Computed values

formula	system	functional	remark	QTAIM charge of Ag at the start of migration [e]	M_tot (initial state of migration) [μB]	distance between Ag and the closest neighboring atom in the initial configuration for migration [Å]	elastic strain energy of the glass network at the start of migration [eV]
an extra Ag atom in fluorosilicate glass (SiOF) with 7% F	charge 0, mean over cells	r²SCAN	the glass is a bond-switching model	0.12	1	3.09	0.01